Simulation summary

[HSE] Ag2CoSiTe4 (space group I-42m, tetragonal), +1.6% biaxial strain in the (001) plane: calculated bandgap = 0.8 eV
[AM05+U] Al2W2O7 (space group C2/m, monoclinic), on the lattice of Al2Hf2O7: calculated bandgap = 0.0 eV